DFT results

When cation-anion co-doped m-ZrO₂ (P21/c), Sc on 3.12% of cation sites, H on 1.56% of anion sites (stress-free, Zr₃₁ScO₆₃H SQS supercell, one configuration) is calculated with r²SCAN+rVV10 (remark: not checked against measurements), the ΔE relative to the polar Pca2_1 phase is -36.2 meV per formula unit. When tetragonal (P42/nmc) HfO2 with Y on 12.5% of the cation sites and compensating vacancies on 3.12% of the O sites, with the dopants filling adjacent cation planes in turn, normal to the polar phase's b axis (stress-free, Hf28Y4O62 cell) is calculated with LDA (remark: the same calculation in r2SCAN+rVV10 missed its lab check; the tetragonal cell is distorted, and is tetragonal only on average), the ΔE relative to the polar Pca2_1 phase is -11.4 meV per formula unit. When tetragonal (P42/nmc) Hf0.75Zr0.25O2 with Al on 12.5% of the cation sites and compensating vacancies on 3.12% of the O sites (stress-free, one quasi-random Hf21Zr7Al4O62 cell) is calculated with PBEsol (remark: the same calculation in r2SCAN+rVV10 missed its lab check; the tetragonal cell is distorted, and is tetragonal only on average), the ΔE relative to the polar Pca2_1 phase is -41.1 meV per formula unit. When t-Hf₀.₅Zr₀.₅O₂ (P42/nmc) with 1.56% C on the anion sites and 1.56% compensating O vacancies (per O site) (stress-free, Hf₁₆Zr₁₆CO₆₂ SQS supercell, one configuration) is calculated with r2SCAN (remark: the same calculation in r2SCAN+rVV10 missed its lab check), the ΔE relative to the polar Pca2_1 phase is 28.9 meV per formula unit. When antipolar orthorhombic (Pbca) ZrO2 with Sr on 6.25% of the cation sites and W on 6.25% of the cation sites (stress-free, one quasi-random Zr28Sr2W2O64 cell) is calculated with HSE06 on r²SCAN+rVV10 geometries (remark: not checked against measurements), the ΔE relative to the polar Pca2_1 phase is -4.8 meV per formula unit. We ran r2SCAN on Eu-substituted Pbca HfO₂ (antipolar orthorhombic), Eu/(all cations) = 6.25%, compensating O vacancy site fraction = 1.56% (stress-free, Hf₃₀Eu₂O₆₃ SQS supercell, one configuration) (remark: not checked against measurements) and found that its ΔE relative to the polar Pca2_1 phase is -12.4 meV per formula unit. When antipolar Pbca Hf₀.₅Zr₀.₅O₂ co-doped with 6.25% Al on the cation sublattice and 3.12% F on the anion sublattice (stress-free, Hf₁₅Zr₁₅Al₂O₆₂F₂ SQS supercell, one configuration) is calculated with HSE06 on r²SCAN+rVV10 geometries (remark: not checked against measurements), the ΔE relative to the polar Pca2_1 phase is 10.3 meV per formula unit. We ran r²SCAN+rVV10 on monoclinic (P21/c) HfO2 with La on 12.5% of the cation sites and compensating vacancies on 3.12% of the O sites, with the dopants filling adjacent cation planes in turn, normal to the polar phase's b axis (stress-free, Hf28La4O62 cell) (remark: not checked against measurements) and found that its ΔE relative to the polar Pca2_1 phase is -15.8 meV per formula unit. We ran LDA on antipolar Pbca ZrO₂ co-doped with 3.12% La on the cation sublattice and 1.56% H on the anion sublattice (stress-free, Zr₃₁LaO₆₃H SQS supercell, one configuration) (remark: not checked against measurements) and found that its ΔE relative to the polar Pca2_1 phase is -10.4 meV per formula unit. We ran r2SCAN on cation-anion co-doped m-ZrO₂ (P21/c), Y on 6.25% of cation sites, Cl on 3.12% of anion sites (stress-free, Zr₃₀Y₂O₆₂Cl₂ SQS supercell, one configuration) (remark: not checked against measurements) and found that its ΔE relative to the polar Pca2_1 phase is -53.4 meV per formula unit. We ran r2SCAN on the tetragonal P42/nmc phase of ZrO₂ with selenium on 1.56% of the anion sites (relaxed lattice, Zr₃₂O₆₃Se simulation cell) (remark: the same calculation in r2SCAN+rVV10 missed its lab check) and found that its ΔE relative to the polar Pca2_1 phase is 35.9 meV per formula unit. We ran r²SCAN+rVV10 on the antipolar Pbca phase of HfO₂ with Mg and Mo substituted on 6.25% and 6.25% of the cation sites, respectively (stress-free, Hf₂₈Mg₂Mo₂O₆₄ SQS supercell, one configuration) (remark: not checked against measurements) and found that its ΔE relative to the polar Pca2_1 phase is -11.3 meV per formula unit. We ran r²SCAN+rVV10 on Sc+P co-substituted Hf₀.₅Zr₀.₅O₂ with the tetragonal P42/nmc structure (cation-site fractions: 3.12% Sc, 3.12% P) (stress-free, Hf₁₅Zr₁₅ScPO₆₄ SQS supercell, one configuration) (remark: this method missed its lab check) and found that its ΔE relative to the polar Pca2_1 phase is -19.1 meV per formula unit. We ran PBEsol on cation-anion co-doped m-Hf₀.₅Zr₀.₅O₂ (P21/c), La on 3.12% of cation sites, H on 1.56% of anion sites (stress-free, Zr₁₆Hf₁₅LaO₆₃H SQS supercell, one configuration) (remark: not checked against measurements) and found that its ΔE relative to the polar Pca2_1 phase is -41.8 meV per formula unit. When N,H-codoped monoclinic HfO₂ (P21/c) with N on 1.56% and H on 1.56% of anion sites (relaxed lattice, Hf₃₂O₆₂NH simulation cell) is calculated with PBEsol (remark: not checked against measurements), the ΔE relative to the polar Pca2_1 phase is -67.6 meV per formula unit. We ran HSE06 on r²SCAN+rVV10 geometries on antipolar o-Hf₀.₇₅Zr₀.₂₅O₂ (Pbca) with uncompensated V_O on 6.25% of O sites (stress-free, Hf₂₄Zr₈O₆₀ SQS supercell, one configuration) (remark: not checked against measurements) and found that its ΔE relative to the polar Pca2_1 phase is -13.9 meV per formula unit.